Crystal; Symmetry; Case; Functional; DOS near EF (about ±0.2 eV) [states/eV per atom]
VNi2Zn; No. 123; (110) face, slab thickness = 7.2 Å; PBEsol; 0.989